Calculated properties

Formula	Space group	System	Method	Remark	Result
amorphous InGaZnO4 of low density (5.24 g/cm³)	-	Zn atom (bonded to 3 O and 1 H; to 4 O without the defect; 1.76 Å from the defect) at an O vacancy holding one H (charge -1; as H on metal; the missing O was bonded to 1 In, 1 Ga and 1 Zn; nearest metals Ga at 1.8 Å, Zn at 2.1 Å, In at 2.3 Å, Zn at 2.9 Å and Zn at 3.2 Å)	HSE06 on r²SCAN geometries	such values missed their lab check; a learned potential made the glass; it may ionize in a larger cell; metals trap two of the electrons, and in HSE06 such forms are almost never as stable as charge +1	nuclear quadrupole coupling constant C_Q of ⁶⁷Zn 24.7 MHz
W in place of one Nb atom 2.2 Å below the Nb(110) surface	-	-	RPBE on rescaled rev-vdW-DF2 geometries	the same calculation in rev-vdW-DF2 missed its lab check on pure metals	E_f(W_Nb) with respect to solid W and Nb -0.07 eV; impurity segregation energy, E(this site) − E(same site type 4.6 Å deep) 0.03 eV
Si(110) with adsorbed H covering the rest of the surface	-	loss peak (mostly the Si-H stretch of SiH2 bonded to Cl and Si) in the infrared difference spectrum (after less before, reacting groups only, field normal to the surface, 20 cm-1 line width) of the step SiH2Cl* → SiH* + HCl(g) (at two bonded surface atoms (Si-SiH2Cl and Si-H)), slab model with a cell area of 1.3 nm²	r²SCAN+rVV10	the product may have lower forms	vibrational frequency in the harmonic approximation 2210 cm^-1
the gas-phase dissociative electron attachment e⁻ + Si(NH3) → Si⁻ + NH3	-	-	PBE0-D3(BJ)//ωB97X-D3(BJ)	not checked against measurements	0 K thermochemical limit for the reaction -0.36 eV
clean Cu(111)	-	reaction HfCl4 → HfCl3* + Cl* at a full inhibitor layer of 1,2,4-triazole (bound by triazole → C2H2N3* + ½ H2; 5.4 per nm²), less one molecule per cell,, 10 Pa gas pressure, 1.48 nm² cell	transition-state theory on r²SCAN+rVV10	not checked against measurements; the inhibitors move aside, over an unknown barrier; the product can fall back, so it assumes a further step that takes 1 s; with estimated vibrations	log10(net TOF / s⁻¹) at 150 °C, without competing reactions -1.6; log10(net TOF / s⁻¹) at 250 °C, without competing reactions -1.1; log10(net TOF / s⁻¹) at 350 °C, without competing reactions -0.8
the gas-phase dissociative ionization e⁻ + ScH(OMe)2 → ScH(OMe) + OCH3⁺ (rearranged) + 2 e⁻	-	-	PBE0-D3(BJ)//ωB97X-D3(BJ)	not checked against measurements	0 K thermochemical limit for the reaction 12.20 eV
the gas-phase dissociative electron attachment e⁻ + GeOBr2 → GeBr2 + O⁻	-	-	PBE0-D3(BJ)//ωB97X-D3(BJ)	not checked against measurements	0 K thermochemical limit for the reaction 1.89 eV
α-cristobalite SiO2(101) with 4.9 single silanols per nm²	-	etch step (*O)2Si(OH)2 + HCOOH(g) → (*O)Si(OCHO)(OH)2 + *OH (HCOOH breaking the Si-O back bond; once the site has reacted with 1 H2O), 1.63 nm² cell	r²SCAN+rVV10	-	Si-O distance at the transition state (a bond that the reaction forms) 2.06 Å; O-H distance at the transition state (a bond that the reaction forms) 1.80 Å; oxygen–hydrogen separation in the transition state for the bond that breaks 0.99 Å; silicon–oxygen separation in the transition state for the bond that breaks 1.72 Å
free pair of neutral helium and rhenium atoms	-	lowest electronic state found, positive when Re carries the partial positive charge	scalar-relativistic r²SCAN	-	dipole moment with the atoms 0.1 Å apart 0.12 D; dipole moment with the atoms 0.125 Å apart 0.12 D; dipole moment with the atoms 0.15 Å apart 0.14 D; dipole moment with the atoms 0.2 Å apart -0.05 D; dipole moment with the atoms 0.25 Å apart -0.01 D; dipole moment with the atoms 0.3 Å apart 0.05 D
BaTiO3 (perovskite, 8 f.u. cell, 7 Ca in place of Ba)	-	one quasi-random cell, stress-free, space group Pm	HSE06 on r²SCAN+rVV10 geometries	not checked against measurements	calculated VBM–CBM gap 3.99 eV
a-InGaO (In:Ga = 2:1)	-	In atom (neighbours O at 2.10, 2.15, 2.16, 2.20, 2.25 and 2.46 Å; nearest metal In at 3.13 Å; 5.1 Å from the defect) at an O vacancy (charge +1; the missing O was bonded to 2 In and 1 Ga; nearest metals In at 1.8 Å, In at 2.1 Å, Ga at 2.6 Å, Ga at 3.2 Å and Ga at 3.4 Å)	HSE06 on r²SCAN geometries	not checked against measurements; a learned potential made the glass; this method's Ga and In couplings were 30 to 70% too small in two measured radicals; the isotropic part lacks core polarization; this form is never the stable one in HSE06	¹¹⁵In hyperfine tensor average (Axx + Ayy + Azz)/3 129 MHz; principal ¹¹⁵In hyperfine coupling constant of least magnitude 124 MHz; ¹¹⁵In HFCC (intermediate-magnitude principal component) 125 MHz; strongest principal hyperfine coupling to the indium-115 nucleus 136 MHz
tetragonal STO	-	strontium-site vacancy, charge -1, spin 1/2, about C1 symmetry, nucleus: O with 2 Ti at 1.86 to 1.98 Å and 3 Sr at 2.68 to 2.83 Å, 2.79 Å from the atom with the most spin, mean of 2 alike	PBEsol on HSE06 geometries	this charge is never the stable one; some of the distortion may be the host's own	¹⁷O isotropic hyperfine coupling constant -1.98 MHz; ¹⁷O anisotropic hfi parameter (A∥ − a)/2 -6.23 MHz; CQ(¹⁷O) -0.33 MHz; atomic spin population (Voronoi partitioning) 0.039 electrons
monoclinic hafnia	P2_1/c	substitutional rhodium impurity at the hafnium site, μ_tot(q = -1) = 0 μB, μ_tot(q = -2) = 1 μB	HISS	the carrier changes its orbital on the way; such barriers missed their lab check, and real ones can be far lower	Marcus barrier for electron capture in charge state -1 0.03 eV
amorphous In-Ga-Zn-O (In:Ga:Zn = 2:2:1)	-	Ga atom (bonded to 4 O; 3.11 Å from the defect) at interstitial H (charge -1; as H on metal; nearest metals Zn at 1.8 Å, In at 1.8 Å, Ga at 2.5 Å, Ga at 3.1 Å and In at 3.2 Å)	HSE06 on r²SCAN geometries	such values missed their lab check; a learned potential made the glass; usually not the lowest form at this charge	C_Q (e²qQ/h) of ⁷¹Ga 27.9 MHz
NCO⁺ + AlCl + 2e⁻ fragmentation channel of gas-phase AlCl(NCO) under electron impact	-	-	CCSD(T)//ωB97X-D3(BJ)	not checked against measurements	0 K thermochemical limit for the reaction 14.81 eV
the gas-phase protolysis Ir(MeCp)(chd) + HCOOH → Ir(HCOO)(chd) + MeCpH	-	MeCpH: 1-methylcyclopentadiene, chd: 1,3-cyclohexadiene	ωB97M-V//ωB97X-D3(BJ)	this method missed its lab check on activation energies	activation enthalpy at 298 K relative to the separated reactants on the singlet surface 141.6 kJ mol⁻¹
a-GaZnO (Ga:Zn = 1:5)	-	O atom (neighbours Ga at 1.84 Å (which has 4 O), Zn at 1.90 Å (3 O), Zn at 1.93 Å (4 O); 2.49 Å from the defect) at an O vacancy holding one H (charge +1; as H on metal; the missing O was bonded to 1 Ga and 3 Zn; nearest metals Zn at 1.5 Å, Zn at 2.1 Å, Zn at 2.1 Å, Ga at 2.4 Å and Zn at 3.4 Å)	HSE06 on r²SCAN geometries	such values missed their lab check; a learned potential made the glass	¹⁷O quadrupolar coupling constant C_Q 4.65 MHz; quadrupolar asymmetry 0.23
reaction [La(HO2)(H2O)7]²⁺ ⇌ [La(HO2)(OH)(H2O)6]⁺ + H⁺ in aqueous solution	-	ligand, in any protonation state: peroxide	PBE0-D3(BJ)/SMD//B3LYP-D4 with no outer waters and a literature proton hydration energy	the same calculation in ωB97M-V/SMD missed its lab check; the method's mean absolute error on like measurements is 4.1 log units	−log Ka at 25 °C 14.2
the reaction CH2OH* → CH2* + OH* on Ru(10-15)	-	-	harmonic transition-state theory on rev-vdW-DF2	this method missed its lab check on barriers	200 °C forward rate constant, log10(k/s⁻¹) 8.4; 300 °C forward rate constant, log10(k/s⁻¹) 9.3; 400 °C forward rate constant, log10(k/s⁻¹) 9.9; log10 of the reverse rate constant in s⁻¹ at 300 °C, per site at unit coverages -1.0
bare Mo(110)	-	reaction Mo(MeCp)(CO)2(NO) → O* + C8H7MoNO2* (Mo(MeCp)(CO)2(NO) = dicarbonyl(methylcyclopentadienyl)(nitrosyl)molybdenum) at a full inhibitor layer of (dimethylamino)trimethylsilane (bound by SiMe3(NMe2) → SiC5H14N* + ½ H2; 2.0 per nm²), less one molecule per cell,, 1.54 nm² cell, gas at 10 Pa	transition-state theory on optB88-vdW//r²SCAN+rVV10	not checked against measurements; an unconfirmed saddle; with estimated vibrations	common logarithm of the forward reaction rate coefficient (per second, from the adsorbed state) at 250 °C 12.4
cubic ruthenium aluminide	Pm-3m	cleavage along the (211) plane, cleavage across an interplanar gap of 1.22 Å, exposing Ru and Al atoms on each side	r²SCAN	r2SCAN probably overstates the clean faces' magnetism	largest magnetic moment on any atom after rigid separation by 3.6 Å 0.45 μB; largest site magnetic moment with the two halves moved rigidly far apart 0.48 μB
NbHBr4···AlH2Br product complex formed by gas-phase ligand exchange between NbBr5 and AlH3	-	multiplicity: singlet	r²SCAN-D4//ωB97X-D3(BJ)	not checked against measurements	298 K enthalpy referenced to the isolated reactants -169.1 kJ mol⁻¹
gaseous SO2Br	-	name: bromodioxosulfur	ωB97M-V//ωB97X-D3(BJ)	not checked against measurements	first vertical ionization energy 10.73 eV; adiabatic IE with rearrangement upon ionization 9.61 eV; vertical electron affinity 3.35 eV; adiabatic EA 4.18 eV; vertical detachment energy of the anion 4.31 eV
gaseous SiH2F2	-	name: difluorosilane	ωB97M-V//ωB97X-D3(BJ)	-	first vertical ionization energy 12.82 eV; IP_ad 12.04 eV